Formula; Space group; System; Functional; Remark; Result
Mg3ZnSn2O8; Imm2; neutral Mg interstitial, 28-atom cell; DD-r2SCANH+SOC; -; "calculated max. energy gap near EF 2.633 eV; calculated E_gap (HOMO-LUMO) 2.633 eV"
Rh2Al5; P63/mmc; -; r2SCAN-L; -; N(E) within ~0.4 eV of EF 0.172 states/eV per atom
HfZr2Ti2N5; I4mm; -; DFT-PBEsol; without LO-TO splitting; highest Γ-point phonon frequency 636 1/cm
TaNb2CrN2; P4/nmm; (100) surface, 9.2 Å film; DFT-PBEsol; -; work function 3.9 eV
Y3Al; Pm-3m; (311) surface, 8.5 Å film; DFT-PBEsol; -; N(E) within ~0.2 eV of EF 1.466 states/eV per atom
Cs2LiCoC6N6; Fm-3m; neutral carbon vacancy defect, 32 atoms per supercell; DFT-PBEsol; -; "total spin magnetic moment of the cell 2 Bohr magnetons; maximum atom-resolved spin moment 1.261 Bohr magnetons"
La2InGa; P4/mmm; -; optPBE-vdW; -; N(E) within ~0.4 eV of EF 0.766 states/eV per atom
K3BAs2 (110); C2/c; 6.3 Å thick; DFT-r2SCAN; -; E_vac − E_CBM 1.4 eV
MnIrCoGe; F-43m; iron-on-iridium substitution, substitution level 1/8; DFT-r2SCAN; -; "N(E) within ~0.4 eV of EF 0.331 states/eV per atom; spin polarisation near the Fermi level 61.30 %; total spin magnetic moment of the cell 39.3 Bohr magnetons; maximum atom-resolved spin moment 3.477 Bohr magnetons"
LuF3; Pm-3m; neutral native fluorine interstitial, 32-atom cell, Lu-rich growth conditions; DFT-HSE06; -; formation energy E_f 6.4 eV
Mn2VPO7; Cm; neutral native vanadium interstitial, 33 atoms per supercell; DFT-HSE06; -; maximum displacement of a host atom from its unrelaxed position 0.915 angstrom
LaRhPF; P4/nmm; -; SG4; doubtful: it includes the strain energy of another functional's geometry; heat of formation -2.2 eV per atom